Simulation summary

Calculations on monoclinic In₅GaAs₂Sb₄ in #5 with PET-OMAD-S (machine-learned potential) yield a lowest optical phonon at the zone centre (negative if imaginary) of 39.42 cm⁻¹.

Calculations on Al4N2PAs in Pmm2 with r2SCAN+rVV10 yield a density of states within about 0.2 eV of the Fermi level of 0.095 states/eV per atom.

Calculations on tetragonal Na₂SrBiF in #123 with GW (G₀W₀@PBEsol) yield a calculated smallest direct gap of 1.218 eV.

With PBEsol+SOC, we obtain for hexagonal Gd₂O₃ (shear strain of +3.38% between the [11̄00] and [0001] directions) a largest spin moment on one atom of 6.736 μB and a largest orbital moment on one atom, in size of 0.016 μB.

Calculations on tetragonal RbCdPO₄ in #82 with MACE-MPA-0+D3(BJ) (machine-learned potential) yield a formation energy of -2.15 eV/atom.

With PBEsol+DMFT, we obtain for tetragonal TaPd in #129 a largest lasting moment of a d shell in the paramagnet of 0.015 μB, a largest instantaneous moment of a d shell of 0.821 μB and a mass enhancement of the quasiparticles of 1.008.

With HSE06, we obtain for hexagonal VNiSi in #194 a density of states within about 0.2 eV of the Fermi level of 0.455 states/eV per atom, a shear modulus (Hill average) of 78.02 GPa, a Young's modulus (Hill average) of 209.9 GPa, a Poisson's ratio (Hill average) of 0.345, a longitudinal speed of sound in a polycrystal of 7.117 km/s and a transverse speed of sound in a polycrystal of 3.460 km/s.

Calculations on trigonal B₄N₃As in #156 with PBEsol yield a density of states within about 0.2 eV of the Fermi level of 0.194 states/eV per atom.

With HSE12, we obtain for rhombohedral Co₂NiGe₂ in #160 (4 GPa) a density of states within about 0.2 eV of the Fermi level of 0.300 states/eV per atom.

With SCAN, we obtain for tetragonal ScInAl₂N₄ in #115 a formation energy of -1.24 eV/atom.

With r2SCAN, we obtain for monoclinic Mg₃Be₂CdTe₆ in #8 a mean distance from Be to its 4 nearest neighbours of 2.512 Å and a mean distance from Mg to its 4 nearest neighbours of 2.788 Å.

With PBEsol+D3, we obtain for BaTlO6I in P312 a formation energy of -1.17 eV/atom.

Calculations on tetragonal V₂TaIr in #131 with LDA yield a formation energy of -0.40 eV/atom.

Calculations on monoclinic BaCaN₄ in #5 (biaxially strained by -2% in the (001) plane) with WC yield a density of states within about 0.2 eV of the Fermi level of 0.461 states/eV per atom.

Calculations on tetragonal MnGaSn in #107 (biaxially strained by +1% in the (001) plane) with LDA (VWN) yield a density of states within about 0.4 eV of the Fermi level of 0.748 states/eV per atom and a largest spin moment on one atom of 3.177 μB.

Calculations on tetragonal Al₆As₅Sb in #115 (3 GPa) with PBEsol yield a volume of 23.0 Å³/atom.

Calculations on rhombohedral MoS₂ (+2% uniaxial deformation along [11̄00]) with HSE06+D3 yield a mean transverse strain of -0.428 %.

Calculations on rhombohedral Pb₂TeBr₂ in #166 with rVV10 yield a hole mass (harmonic mean over directions) of 0.640 m_e, a shear modulus (Hill average) of 11.52 GPa, a Young's modulus (Hill average) of 29.82 GPa, an elastic constant C11 of 46.58 GPa and an elastic constant C12 of 15.33 GPa.

Calculations on rhombohedral Sc₂AsO in #166 with PBEsol yield a density of states within about 0.2 eV of the Fermi level of 0.439 states/eV per atom, a mean Fermi velocity of 4.288 10⁵ m/s, a shear modulus (Hill average) of 67.31 GPa, a Young's modulus (Hill average) of 170.8 GPa, an elastic constant C11 of 185.9 GPa and an elastic constant C12 of 83.61 GPa.

With HSE06, we obtain for orthorhombic Pb₄GeSn₃ in #35 (remark: without LO-TO splitting) a highest zone-center phonon of 193 cm-1.

With HSE06, we obtain for tetragonal Co₂IrAl₃ in #123 an elastic constant C13 of 121.6 GPa, an elastic constant C33 of 238.5 GPa, an elastic constant C44 of 145.2 GPa, a largest spin moment on one atom of 0.840 μB, a Poisson's ratio (Hill average) of 0.229 and a longitudinal speed of sound in a polycrystal of 6.177 km/s.

Calculations on tetragonal TaNb₄ in #139 with HSE06 yield a density of states within about 0.2 eV of the Fermi level of 1.235 states/eV per atom.

Calculations on cubic Ba₂ZrGeO₆ in #225 with PET-OMat-S (machine-learned potential) yield a volume of 13.7 Å³/atom.

With PBEsol, we obtain for tetragonal LiIn₅ in #123 a bulk modulus of 40 GPa.

Calculations on rhombohedral NaRhTe₂ in #166 with r2SCAN+D3(BJ)-ATM yield a formation energy of -0.67 eV/atom.

With PBEsol, we obtain for LuAuSSe in R-3m a shear modulus (Hill average) of 13.35 GPa, a Young's modulus (Hill average) of 37.75 GPa, an elastic constant C11 of 87.18 GPa, an elastic constant C12 of 75.97 GPa and an elastic constant C13 of 57.00 GPa.

Calculations on tetragonal MgHg₂Zn₂Se₅ in #119 with mBEEF yield an electron effective mass of 0.10 m_e.

Calculations on tetragonal Sc₂O₂ClBr in #99 with HSE06 yield a volume of 18.6 Å³/atom.

With PBEsol, we obtain for monoclinic BaScTe₃ in #12 a lattice constant a of 14.54 Å, a lattice constant b of 6.001 Å, a lattice constant c of 8.378 Å, a density of 5.332 g/cm³, a mean distance to the nearest neighbour of 2.910 Å and a β of the conventional cell of 105.7 °.

With r2SCAN, we obtain for rhombohedral Na₂SnGeCl₆ in #146 (-1% uniaxial deformation along [11̄00]) (remark: doubtful: two programs disagree under PBEsol) a lattice constant c of 19.71 Å.

With rVV10, we obtain for rhombohedral Ba₂TeI₂ in #166 a calculated smallest direct gap of 2.741 eV.

Calculations on orthorhombic BaSrPb₂Sb₂O in #44 with HSE06 yield a mean distance from Pb to its nearest neighbour of 2.820 Å.